Calculated properties

## MoC [P-6m2], Mn on Mo's site
PBEsol on r2SCAN geometries results
remark: not checked against measurements
defect formation energy of dissolved Mn, chemical potentials fixed by bulk Mn and bulk Mo: 0.93 eV